Calculated properties

crystal  case  theory  remark  Hirshfeld atomic charge of Se [e]  sum of Hirshfeld atomic charges over the CH3 ligand [e]  stockholder (Hirshfeld) charge of the diethylamido ligand [e]  Hirshfeld spin population on the Se atom  Hirshfeld spin on the Me ligand  Hirshfeld spin population of the diethylamido group
gaseous SeMe(NEt2)⁺  doublet, cation of: (diethylamido)(methyl)selenium  ωB97X-D3(BJ)  the ion is at best metastable  0.39  0.16  0.45  0.42  0.03  0.55